G₀W₀@r²SCAN, before the exciton gives MgIn2GeN4 (space group Pmn21, No. 31) a computed QP gap E_g (G₀W₀, no e–h interaction) of 2.36 eV. G₀W₀@r²SCAN, before the exciton gives O3-NaScO2 a computed QP gap E_g (G₀W₀, no e–h interaction) of 6.91 eV. G₀W₀@r²SCAN, before the exciton gives barium tetragermanate-type BaSi4O9 (space group P321, No. 150) a computed QP gap E_g (G₀W₀, no e–h interaction) of 7.88 eV. G₀W₀@r²SCAN, before the exciton gives Lu2Mo4O15 (space group P21/c, No. 14) a computed QP gap E_g (G₀W₀, no e–h interaction) of 5.66 eV. G₀W₀@r²SCAN, before the exciton gives Li2SiO3 (space group Cmc21, No. 36) a computed QP gap E_g (G₀W₀, no e–h interaction) of 8.98 eV. G₀W₀@r²SCAN, before the exciton gives BaB4S7 (space group Pmn21) a computed QP gap E_g (G₀W₀, no e–h interaction) of 4.20 eV. G₀W₀@r²SCAN, before the exciton predicts that Tl2TiO3 (space group Pnma, No. 62) has a computed QP gap E_g (G₀W₀, no e–h interaction) of 3.34 eV. G₀W₀@r²SCAN, before the exciton gives Sc2MoO6 (space group P42/mnm, No. 136) a computed QP gap E_g (G₀W₀, no e–h interaction) of 3.22 eV.